First-principles data

FeTi4 (#87)
functional: SOGGA
formation energy: -0.2 eV/atom

AuBa2O4 (#139)
functional: DFT (r2SCAN)
formation energy: -1.8 eV/atom

C3Ge2Si3 (#6)
functional: DFT (r2SCAN)
formation energy: 0.3 eV/atom

PdPtSb2 (#164)
functional: DFT (PBEsol)
formation energy: -0.4 eV/atom

AsNbP2Ta2 (#38)
functional: TM
formation energy: -0.9 eV/atom

As2K2Pt (#63)
functional: hybrid DFT (HSE06)
formation energy: -0.6 eV/atom

InSe (#139)
functional: RPA@r²SCAN
formation energy: -0.6 eV/atom
observed: InSe (phase not stated): formation enthalpy -118 kJ/mol (298.15 K)

Mo2S4Se2Ti (#164)
functional: hybrid DFT (HSE06)
remark: doubtful: it includes the strain energy of another functional's geometry
formation energy: -0.8 eV/atom

ordered Rb2Sn1.5Ge0.5SbBi (#8)
functional: optB88-vdW
remark: doubtful: it includes the strain energy of another functional's geometry
formation energy: -0.4 eV/atom

ordered PbS0.25Se0.5Te0.25 (#65)
functional: hybrid DFT (HSE06)
formation energy: -0.6 eV/atom

SiTiZn (#63)
functional: DFT (r2SCAN)
formation energy: -0.4 eV/atom

Au6MgAl (Fm-3m)
functional: DFT (r2SCAN)
formation energy: -0.3 eV/atom

SiSrZn (#194)
functional: hybrid DFT (HSE06)
formation energy: -0.5 eV/atom

BaZnAl3 (I-4m2)
functional: DFT (PBEsol)
formation energy: -0.2 eV/atom

ordered Rb0.5Na2.5P (#156)
functional: PET-OMat-S (machine-learned potential)
formation energy: -0.3 eV/atom

ordered Sc2Se0.5Te2.5 (#166)
functional: DFT (LDA)
formation energy: -1.3 eV/atom

BaBiHZn (#156)
functional: RPA@r²SCAN
formation energy: -0.7 eV/atom

F5KRbSc (#47)
functional: PET-MAD-S 1.6 (machine-learned potential)
formation energy: -3.7 eV/atom

Pd2Cu2Sn (I4mm)
functional: DFT (PBEsol)
formation energy: -0.2 eV/atom

D022 Ni3Ta
functional: DFT (r2SCAN)
formation energy: -0.3 eV/atom

ordered SnS0.2Se0.8 (#139)
functional: hybrid DFT (HSE06)
formation energy: -0.4 eV/atom

Ga2InZn (#123)
functional: DFT (r2SCAN)
formation energy: 0.2 eV/atom

GaTi3Zn2 (#123)
functional: optB88-vdW
formation energy: -0.3 eV/atom

As2Be2BiGe2P (#5)
functional: PBEsol+D3(BJ)
formation energy: 0.0 eV/atom